Calculated properties

vacuum-separated ZrO2 (100) slab containing 6 cation planes and constructed from the non-centrosymmetric orthorhombic structure (space group Pca2_1), polar axis c, 1×2 cell, bare, doped with 1 Si for Zr per 51 Å² cell, dopants in the middle layers | r²SCAN+rVV10 (remark: not checked against measurements; includes the doped film's leaving its phase) | E_sol (α-cristobalite in, m-ZrO2 out) 0.092 eV per Si | abs. change in face-to-face E_vac offset (doped vs. undoped) 0.03 eV
substrate-free HfO2 film 6 cation layers thick, cut parallel to the (101) plane of the tetragonal P42/nmc crystal, indexed on a 3.6 × 3.6 × 5.2 Å cell, bare, doped with 1 Si for Hf per 45 Å² cell, dopants in the outermost cation layer | PBEsol on r²SCAN+rVV10 geometries (remark: not checked against measurements; the doped film is only metastable) | E_sol (α-cristobalite in, m-HfO2 out) 0.612 eV per Si | change in E_vac(dopant side) − E_vac(far side) due to doping 0.13 eV